Computed values

According to r2SCAN+rVV10, Sr2La4Sb3O2 in #139 has a mean Bader charge on strontium atoms of 1.44 e, a mean Bader charge on lanthanum atoms of 1.42 e, a mean Bader charge on antimony atoms of -1.90 e and a mean Bader charge on oxygen atoms of -1.44 e.

According to DFT-r2SCAN, palladium gold arsenide (Pd6Au5As) in #71 has a spectral reflectance R(λ) at 450 nm of 52 %, a spectral reflectance R(λ) at 550 nm of 58 %, a spectral reflectance R(λ) at 633 nm of 62 % and a spectral reflectance R(λ) at 650 nm of 62 %.

At the DFT-r2SCAN level, intermetallic Sc4Ni3Al16 in #123 shows a maximum ρλ over the transport axes of 51.6 ×10⁻¹⁶ Ω m².

According to DFT-r2SCAN, LaAu2Al3 in P6/mmm has a maximum ρλ over the transport axes of 18.2 ×10⁻¹⁶ Ω m².